PET-MAD-S 1.6 (machine-learned potential) gives Hf2MoSi2 (#127) an elastic constant C44 of 127.4 GPa, a Poisson's ratio (Voigt–Reuss–Hill average) of 0.199, a longitudinal wave velocity of the polycrystalline aggregate of 5.620 km s⁻¹, an isotropic aggregate VS of 3.446 km s⁻¹ and a Debye temperature from elastic wave velocities of 444.8 K. r2SCAN gives the neutral point defect V(Pb) in BaPbCl4 (#123) (24-atom cell, chemical potentials of the pure elements) an energy of formation of 6.32 eV. PBEsol+D3(BJ) predicts that AlB5N6 (#5) has a computed lowest direct bandgap of 3.551 eV. HSE06 gives the (110) surface of NbIr8 (#139) (11.6 Å thick layer) a computed Eg of 0.00 eV.